Formula & Space group & Case & Method & Result \\
\hline
D019 WIr3 & P63/mmc & (10-11) surface, ending in WIr over 2 Ir & r2SCAN & mean in-plane tensile surface stress 3.6 N/m \\
TiAlGa (Ga fraction 0.75) & No. 123 & random solid solution & r2SCAN & V/N 15.6 Å³ per atom \\